1. B1 Ba1 F1 O3 Zn1 [P-6, #174], under biaxial strain of +1% in the (11-20) plane: r²SCAN energy relative to the unstrained structure 1.171 meV/atom, avg. in-plane stress (+ = tension) 1.343 GPa
2. Br5 Cs1 Mg1 Rb2 [Immm, #71], under biaxial strain of +1.5% in the (100) plane: r2SCAN+D3(BJ) V/N 37.2 A^3/atom
3. Ge2 S1 Te1 [Pmn21, #31]: rVV10 V/N 26.3 A^3/atom
4. Co2 Ge2 Ti1 Zn1 [P-3m1, #164]: HSE calculated band-gap energy 0.00 eV